Computed values

Task: estimate the AM05 result for Y2C (space group P63/mmc) (remark: doubtful: it includes the strain energy of another functional's geometry).
Answer: relative energy vs. the R-3m polymorph 36.72 meV atom⁻¹

Task: estimate the HSE06+D3(BJ) result for GaSe (space group Fm-3m) (remark: doubtful: it includes the strain energy of another functional's geometry).
Answer: relative energy vs. the R-3m polymorph 228.5 meV atom⁻¹

Task: estimate the RPA@r²SCAN result for BSe (space group P-3m1).
Answer: relative energy vs. the R-3m polymorph 6.02 meV atom⁻¹

Q: What does sX-LDA give for Bi2Te3 (space group R3m) (remark: doubtful: it includes the strain energy of another functional's geometry)?
A: The relative energy vs. the R-3m polymorph is 19.33 meV atom⁻¹.

Q: What does PBEsol+D3(BJ) give for Bi2Se2Te (space group Immm)?
A: The relative energy vs. the R-3m polymorph is 102.8 meV atom⁻¹.

Task: estimate the r²SCAN+D3(BJ) result for SiP (space group R3m).
Answer: relative energy vs. the R-3m polymorph 0.41 meV atom⁻¹

Q: What does r²SCAN+D4 give for AgAlO2 (space group P6_3/mmc)?
A: The relative energy vs. the R-3m polymorph is 0.27 meV atom⁻¹.

Task: estimate the DFT (PBEsol) result for NaN3 (space group R-3m) (started as R3m).
Answer: relative energy vs. the R-3m polymorph 0.00 meV atom⁻¹